FeNi3Si2 (P-3m1) by DFT-PBE -> calculated E_g 0.00 eV
InGaAlAs3 (Pmm2, No. 25), uniaxial strain ε = +1.5% along [001] by r²SCAN+D3(BJ) -> calculated E_g 0.92 eV